| Formula | Symmetry | System | Method | Mean initial-state Se 3d5/2 core-level binding energy [eV] | Range of initial-state Se 3d5/2 binding energies across sites [eV] |
|---|---|---|---|---|---|
| rhombohedral Y5Cu2O6H2Se2S2 | R-3m, rhombohedral | element: Se | r2SCAN, initial state alone | 53.19 | 0.00 |